Calculated properties

- VPd₆Cu₂ (C2/m): DFT (r2SCAN) bare plasma frequency ωpl 2.53 eV, square root of the mean-square Fermi velocity 2.35 ×10⁵ m/s, ρλ 20.3 ×10⁻¹⁶ Ω m², lowest plasma frequency ωp 2.15 eV, maximum plasma frequency 2.87 eV, resistivity–mean free path product along the best axis 16.9 ×10⁻¹⁶ Ω m²
- Ra₃Yb₄O₉ (R32): r2SCAN shifted to the HSE06 gap long-wavelength limit of the optical refractive index n∞ 1.88, high-frequency dielectric constant 3.53, 589 nm refractive index 1.91, double refraction at long wavelengths 0.051, optical birefringence at 589 nm 0.055, Abbe value 45